Computed values

crystal, space group, case, theory, remark, result
ZnCu3, "I4/mmm, tetragonal", -, PET-OMAD-S (machine-learned potential), -, volume 12 Å³ per atom
Zn2BeTe3, "Cmc21, orthorhombic", -, TASK, -, theoretical smallest direct gap 2.915 eV
ZnYMgCa, "P4mm, tetragonal", -, r2SCAN, -, lattice constant a 3.597 Å; lattice constant c 8.171 Å; density 3.435 g/cm³; mean distance to the nearest neighbour 3.164 Å
BiCs2F6, "P-3m1, trigonal", -, mBEEF, -, theoretical band gap 0.0 eV
NiLiZn5, P4/mmm, -, mBEEF, -, density of states within about 0.2 eV of the Fermi level 0.351 states/eV per atom
lithium hexafluorophosphate, "Fm-3m, cubic", -, PET-MAD-S 1.6 (machine-learned potential), -, volume 12 Å³ per atom
CuAgNa2Se2, "P-6m2, hexagonal", -, PET-OMat-S (machine-learned potential), -, volume 22 Å³ per atom
YCN2F, "Cmcm, orthorhombic", -, r2SCAN, -, energy of formation -1.9 eV per atom
AuKS2, "P4/mbm, tetragonal", -, TASK, -, mean electron mass 0.78 electron masses
BaNa2, "P63/mmc, hexagonal", -, PET-OMAD-S (machine-learned potential), -, lowest optical phonon at the zone centre (negative if imaginary) 21.75 cm⁻¹
In2SSe2, "Imm2, orthorhombic", -, r2SCAN, -, bulk modulus 24 GPa
In2GaAsSb2, P-4m2, -, r2SCAN, -, volume 31 Å³ per atom
half-Heusler SnPtZr, -, -, HSE06, -, theoretical band gap 1.3 eV
pilsenite (Bi4Te3), -, -, PBEsol, -, lowest optical phonon at the zone centre (negative if imaginary) 29.78 cm⁻¹
AuTa2, "P4/nmm, tetragonal", -, r2SCAN, -, volume 18 Å³ per atom
Ga5P2As3, "C2, monoclinic", at the lattice parameters of In5P2As3, GFN1-xTB (tight binding), without LO-TO splitting, top optical phonon 244 cm⁻¹
Ga2Al3P3As2, R3m, +0.5% biaxial strain in the (0001) plane, r2SCAN+rVV10, -, "energy relative to the unstrained cell 0.634 meV/atom; mean in-plane stress, positive in tension 0.950 GPa"
GaIn2Ru6Nb3, "Immm, orthorhombic", -, r2SCAN, -, mean distance from In to its 8 nearest neighbours 2.743 Å
Ti5ZrN6, "P4/mmm, tetragonal", -, r2SCAN+SOC, -, energy of formation -1.9 eV per atom
IrRh5Si4, C2/m, -, r2SCAN+SOC, doubtful: it includes the strain energy of another functional's geometry, energy of formation -0.8 eV per atom
ZrBa2Li2SeS4, "C2/m, monoclinic", -, PBEsol, -, volume 23 Å³ per atom
Y3CuN2S2, "P-4m2, tetragonal", -, LAK, -, mean electron mass 2.52 electron masses
Zn4SSe2Te, "I-42m, tetragonal", "-3% strain along [001], no Poisson relaxation", r2SCAN, -, "energy relative to the unstrained cell 5.883 meV/atom; uniaxial stress, positive in tension -2.741 GPa"
delafossite copper gallium oxide, -, "+1% biaxial strain in (10-10), no Poisson relaxation", HSE06, -, mean distance to the nearest neighbour 1.904 Å; shortest distance from Ga to its first shell of neighbours 1.995 Å; longest distance from Ga to its first shell of neighbours 2.007 Å